[a mean-field microkinetic model on rev-vdW-DF2 (worse than guessing on published processes)] thermal ALD of Ti5Si3 on Si/Ti-terminated Ti5Si3(0001) using Ti(CH3)Cl3, Si2Cl6 and H2 in sequence, doses: 10 Pa for 2 s then 100 Pa for 10 s then 100 Pa for 10 s, with 5 s purges (remark: this model missed its lab check; growth from the precursor alone may be false; the model has no sink for the precursor's carbon, so any that stays limits growth; some by-products' volatility is assumed; saturation is unsure, as dense layers rebuild the surface; no growth of Ti5Si3, with solid TiC favoured; that may be false, as this functional puts deposition too far uphill): net Si loading per cycle at T = 100 °C = 0.00 atoms/nm², net Ti loading per cycle at T = 100 °C = 0.00 atoms/nm², net Si loading per cycle at T = 300 °C = -0.0057 atoms/nm², net Ti loading per cycle at T = 300 °C = -0.017 atoms/nm²
[a mean-field microkinetic model on r2SCAN+rVV10//rev-vdW-DF2 (worse than guessing on published processes)] thermal ALD of TiSi2 on the Si-terminated (021) surface of C49-phase TiSi2 (axes a < c < b), TiBr4 then SiHCl3 then H2, doses: 10 Pa for 2 s then 100 Pa for 10 s then 100 Pa for 10 s, with 5 s purges (remark: this model missed its lab check; some by-products' volatility is assumed; saturation is unsure, as dense layers rebuild the surface; no growth of TiSi2; that may be false, as this functional puts deposition too far uphill; not yet steady): net Si loading per cycle at T = 100 °C = 0.0082 atoms/nm², net Ti loading per cycle at T = 100 °C = 0.00 atoms/nm², net Si loading per cycle at T = 300 °C = -0.025 atoms/nm², net Ti loading per cycle at T = 300 °C = -0.013 atoms/nm²